Computed values

Task: estimate the ωB97M-V/SMD//B3LYP-D4 result for the aqueous cleavage of the Si-Si bond of SiH3-SiH3 (a cluster model of silicon) by F⁻ (explicit solvation by 2 further H2O, 1 mol dm⁻³ etchant, by an associative mechanism) (remark: this method missed its lab check; no saddle was found, so a constrained structure stands in for it).
Answer: second-transition-state electronic energy ΔE measured from the isolated reactants (Si–Si bond scission) 24.8 kJ/mol and TS3 electronic energy referenced to the free reactants (Si-O bond-forming step) 31.3 kJ/mol

Task: estimate the ωB97M-V/SMD//B3LYP-D4 result for the reaction in water in which H2SO5 oxidizes the Si–C bond of Si(OH)F2-CH3 (a molecular model of an organosilicate low-k material) (3 additional explicit water molecules, 1 M preassociated etchant, stepwise oxidation) (remark: this method missed its lab check; probably too high, as this functional overestimates saddles with a long O-O bond).
Answer: electronic energy of the second transition state relative to the separated reactants (C-O forms, Si-C breaks, O-O breaks and 2 H transfers) 112.0 kJ/mol